compound & system & method & remark & Pd Bader charge (ground state) [e] & QTAIM charge of Pd in the presence of the core hole, including the hole's charge [e] \\
\hline
clean (111) surface of palladium & surface Pd atom (bonded to 9 Pd, and to 2 Si of the adsorbate; 0.1 Å above the adsorbate-free surface's top heavy atom) beside reacted Si2H6 (split into 2 × SiH (on Pd) and 4 × H (on Pd)), coverage 0.95 × 10¹⁴ cm⁻² & r²SCAN on r²SCAN+rVV10 geometries & other products may be lower & -0.57 & -0.25 \\